{"formula": "Cd2SeTe", "sg": "I-42d", "xc": "WC", "volume [Å³ per atom]": 30.8}
{"formula": "Ir₃Ga", "sg": "P4/mmm", "xc": "DFT-PBEsol", "volume [Å³ per atom]": 14.0}
{"formula": "monoclinic AlNbO4", "sg": "C2/m", "xc": "MS0", "volume [Å³ per atom]": 11.7}
{"formula": "Ta₂Hf₃VC₃", "sg": "P3m1", "xc": "DFT-HSE06", "volume [Å³ per atom]": 14.5}